Ruddlesden-Popper phase Ba4Ti3O10, (001) film at +2% biaxial strain, space group Fmm2, the ideal Ruddlesden-Popper cell's axes a ≤ b, single domain at 0 K and fixed strain / LDA (remark: the same calculation in r2SCAN+rVV10 missed its lab check; the cell is polar, so this may be a frozen ferroelectric's response) / effective dielectric constant perpendicular to the film plane over a ±1 MV/cm field range: 28.5 / electric-field-induced polarisation normal to the film plane at 1 MV/cm: 2.44 μC cm⁻² / electrostatic energy density stored at 1 MV/cm along the film normal: 1.22 J/cm³
perovskite-type SrTiO3 in which barium replaces 2 of the strontium atoms and hafnium replaces 2 of the titanium atoms in 8 formula units, one quasi-random cell, stress-free, space group Cc, pseudocubic axes a ≤ b ≤ c, single domain at 0 K and fixed strain / r2SCAN+rVV10 with PBEsol's Born charges and ε∞ (remark: this method missed its lab check; seems to include a switch that may be irreversible; the cell is polar, so this may be a frozen ferroelectric's response; omits the quantum motion that keeps real SrTiO3 non-polar) / large-signal permittivity along b over ±1 MV/cm: 156 / electric-field-induced polarisation at 1 MV/cm along the stiffer of +b and −b: 5.62 μC cm⁻² / Wst (1 MV/cm, E ∥ b, stiffer sense): 2.60 J/cm³ / b-axis polarisation at 1 MV/cm relative to zero field (softer sense): 21.78 μC cm⁻² / energy-storage density W at E = 1 MV/cm (E ∥ b, softer polarity): 5.73 J/cm³
a (110) superlattice of perovskite BaTiO3 and BaSnO3, 1 and 1 cation planes in turn, stress-free, space group P4mm, pseudocubic axes a ≤ b, single domain at 0 K and fixed strain / LDA (remark: the same calculation in r2SCAN+rVV10 missed its lab check) / out-of-plane εr between E = ±1 MV/cm: 29.8 / dielectric polarisation induced along the layer normal by a 1 MV cm⁻¹ field: 2.55 μC cm⁻² / energy-storage density W at E = 1 MV/cm (E ⊥ layers): 1.28 J/cm³
perovskite CaTiO3 with 4 Na for Ca and 4 Nb for Ti in 8 formula units, one quasi-random cell, stress-free, space group P1, pseudocubic axes a ≤ b ≤ c, single domain at 0 K and fixed strain / LDA (remark: the same calculation in r2SCAN+rVV10 missed its lab check; the perovskite cell's tilts and polarity may come from its cation order; the cell is polar, so this may be a frozen ferroelectric's response; r2SCAN+rVV10 overestimates undoped CaTiO3's permittivity) / a-axis large-signal dielectric constant κ for a ±1 MV/cm field swing: 146 / electric-field-induced polarisation at 1 MV/cm along the stiffer of the ±a directions: 10.77 μC cm⁻² / a-axis stored energy density U at 1 MV/cm for the stiffer polarity: 4.94 J/cm³ / P(1 MV/cm) − P(0) along a in the softer sense: 14.94 μC cm⁻² / capacitive energy density at an a-axis electric field of 1 MV/cm with the softer polarity: 7.09 J/cm³
perovskite SrHfO3 with 1 In for Hf and 1 Nb for Hf in 8 formula units, lowest arrangement found, stress-free, space group P-1, pseudocubic axes a ≤ b ≤ c, single domain at 0 K and fixed strain / r2SCAN+rVV10 with PBEsol's Born charges and ε∞ (remark: not checked against measurements) / a-axis large-signal dielectric constant κ for a ±1 MV/cm field swing: 34.6 / induced polarization along the a axis at E = 1 MV/cm: 2.98 μC cm⁻² / stored energy density ∫E dP from 0 to 1 MV/cm along a: 1.48 J/cm³
rutile-structured TiO2 with 1 gallium substituted for titanium and 1 interstitially incorporated lithium per 16 formula units, lowest arrangement found, stress-free, space group Cm, the ideal rutile cell's axes a ≤ b, single domain at 0 K and fixed strain / r2SCAN+rVV10 with PBEsol's Born charges and ε∞ (remark: this method missed its lab check; the rutile cell can't hold a distortion that may lower it; undoped rutile TiO2 comes out much too soft) / dielectric constant along c between fields of ±1 MV/cm: 137 / induced polarization along c at 1 MV/cm: 12.05 μC cm⁻² / stored energy density ∫E dP from 0 to 1 MV/cm along c: 5.97 J/cm³
2 Zr_Mg + 4 Li_Mg in 16-formula-unit rock-salt MgO, lowest arrangement found, stress-free, space group C2/m, pseudocubic axes a ≤ b ≤ c, single domain at 0 K and fixed strain / PBEsol (remark: not checked against measurements; r2SCAN+rVV10 misses the rise in permittivity seen in real (Be,Mg)O films) / a-axis large-signal dielectric constant κ for a ±1 MV/cm field swing: 14.6 / induced polarization along the a axis at E = 1 MV/cm: 1.20 μC cm⁻² / stored energy density ∫E dP from 0 to 1 MV/cm along a: 0.60 J/cm³
perovskite-type SrZrO3 in which aluminum replaces 1 of the zirconium atoms and fluorine replaces 1 of the oxygen atoms in 8 formula units, lowest arrangement found, stress-free, space group P1, pseudocubic axes a ≤ b ≤ c, single domain at 0 K and fixed strain / r2SCAN+rVV10 with PBEsol's Born charges and ε∞ (remark: not checked against measurements; the cell is polar, so this may be a frozen ferroelectric's response) / dielectric constant along c between fields of ±1 MV/cm: 36.6 / P_ind (1 MV/cm, c axis, stiffer polarity): 3.15 μC cm⁻² / stored energy density at 1 MV/cm along c (stiffer field polarity): 1.57 J/cm³ / field-induced polarization at 1 MV/cm along c (softer field polarity): 3.16 μC cm⁻² / capacitive energy density at a c-axis field of 1 MV/cm (dielectrically softer polarity): 1.57 J/cm³
Ruddlesden-Popper phase Sr4Zr3O10, (001) film at -2% biaxial strain, space group P21/c, the ideal Ruddlesden-Popper cell's axes a ≤ b, single domain at 0 K and fixed strain / r2SCAN+rVV10 with PBEsol's Born charges and ε∞ (remark: not checked against measurements; the Ruddlesden-Popper cell can't hold tilts that may lower it) / effective dielectric constant perpendicular to the film plane over a ±1 MV/cm field range: 22.7 / electric-field-induced polarisation normal to the film plane at 1 MV/cm: 1.92 μC cm⁻² / electrostatic energy density stored at 1 MV/cm along the film normal: 0.96 J/cm³
Pb-substituted Ruddlesden-Popper Sr4Ti3O10 (2 Pb on Sr sites per 2 f.u.), lowest arrangement found, stress-free, space group P-1, the ideal Ruddlesden-Popper cell's axes a ≤ b, single domain at 0 K and fixed strain / r2SCAN+rVV10 with PBEsol's Born charges and ε∞ (remark: this method missed its lab check; functionals disagree on whether it's polar) / a-axis large-signal dielectric constant κ for a ±1 MV/cm field swing: 151 / induced polarization along the a axis at E = 1 MV/cm: 13.30 μC cm⁻² / stored energy density ∫E dP from 0 to 1 MV/cm along a: 5.39 J/cm³
perovskite-type BaZrO3 co-doped on the Zr sublattice with 1 Mg and 2 Ta per 8 formula units, lowest arrangement found, stress-free, space group P4/m, pseudocubic axes a ≤ b ≤ c, single domain at 0 K and fixed strain / LDA (remark: not checked against measurements) / large-signal permittivity along b over ±1 MV/cm: 48.7 / electric-field-induced polarisation in the b direction under 1 MV/cm: 4.22 μC cm⁻² / stored energy density U under an electric field of 1 MV/cm along b: 2.10 J/cm³
perovskite PbTiO3, (110) film at -2% biaxial strain, space group Pm, pseudocubic axes a ≤ b, single domain at 0 K and fixed strain / LDA (remark: the same calculation in r2SCAN+rVV10 missed its lab check; the cell is polar, so this may be a frozen ferroelectric's response; one mode may be slightly unstable) / effective dielectric constant perpendicular to the film plane over a ±1 MV/cm field range: 44.3 / induced out-of-plane polarisation at a field of 1 MV/cm, in the stiffer sense: 3.54 μC cm⁻² / electrostatic energy density stored at 1 MV/cm in the dielectrically stiffer direction along the film normal: 1.73 J/cm³
anatase TiO2:Y,V (1 Y and 1 V at Ti sites, 16-formula-unit cell), lowest arrangement found, stress-free, space group P1, the ideal anatase cell's axes a ≤ b, single domain at 0 K and fixed strain / LDA (remark: the same calculation in r2SCAN+rVV10 missed its lab check; seems to include a switch that may be irreversible; the cell is polar, so this may be a frozen ferroelectric's response) / large-signal permittivity along b over ±1 MV/cm: 102 / electric-field-induced polarisation at 1 MV/cm along the stiffer of +b and −b: 6.08 μC cm⁻² / Wst (1 MV/cm, E ∥ b, stiffer sense): 2.59 J/cm³ / b-axis polarisation at 1 MV/cm relative to zero field (softer sense): 11.86 μC cm⁻² / energy-storage density W at E = 1 MV/cm (E ∥ b, softer polarity): 2.97 J/cm³
perovskite-type SrTiO3 in which sodium replaces 2 of the strontium atoms and tantalum replaces 2 of the titanium atoms in 8 formula units, one quasi-random cell, stress-free, space group Cm, pseudocubic axes a ≤ b ≤ c, single domain at 0 K and fixed strain / PBEsol (remark: the same calculation in r2SCAN+rVV10 missed its lab check; seems to include a switch that may be irreversible; the cell is polar, so this may be a frozen ferroelectric's response; omits the quantum motion that keeps real SrTiO3 non-polar) / dielectric constant along c between fields of ±1 MV/cm: 200 / P_ind (1 MV/cm, c axis, stiffer polarity): 7.88 μC cm⁻² / stored energy density at 1 MV/cm along c (stiffer field polarity): 3.60 J/cm³ / field-induced polarization at 1 MV/cm along c (softer field polarity): 27.36 μC cm⁻² / capacitive energy density at a c-axis field of 1 MV/cm (dielectrically softer polarity): 12.72 J/cm³
Ruddlesden-Popper phase Sr5Hf4O13, stress-free, space group Cmc21, the ideal Ruddlesden-Popper cell's axes a ≤ b, single domain at 0 K and fixed strain / r2SCAN+rVV10 with PBEsol's Born charges and ε∞ (remark: not checked against measurements) / large-signal permittivity along b over ±1 MV/cm: 27.2 / electric-field-induced polarisation at 1 MV/cm along the stiffer of +b and −b: 2.31 μC cm⁻² / Wst (1 MV/cm, E ∥ b, stiffer sense): 1.15 J/cm³ / b-axis polarisation at 1 MV/cm relative to zero field (softer sense): 2.34 μC cm⁻² / energy-storage density W at E = 1 MV/cm (E ∥ b, softer polarity): 1.17 J/cm³
8-formula-unit perovskite SrHfO3 cell containing 2 Er in place of Hf and 1 vacant O site, lowest arrangement found, stress-free, space group Pm, pseudocubic axes a ≤ b ≤ c, single domain at 0 K and fixed strain / LDA (remark: not checked against measurements) / a-axis large-signal dielectric constant κ for a ±1 MV/cm field swing: 30.8 / induced polarization along the a axis at E = 1 MV/cm: 2.64 μC cm⁻² / stored energy density ∫E dP from 0 to 1 MV/cm along a: 1.32 J/cm³